Computed values

compound & case & functional & result \\
\hline
gaseous GeMe2(NMe2) & name: (dimethylamido)dimethylgermanium & ωB97M-V without VV10//ωB97X-D3(BJ) & permanent electric dipole moment 0.39 D \\
gaseous CoMe(CO)4 & - & PBE0-D3(BJ) & permanent electric dipole moment 0.01 D; highest occupied molecular orbital eigenvalue, ε$_{HOMO}$ -7.48 eV; calculated frontier orbital energy gap 6.54 eV; E$_{ZPE}$ 186.9 kJ/mol; standard-state entropy at 298 K 431 J/(mol K); harmonic ν̃ of the most intense IR band 2126 1/cm \\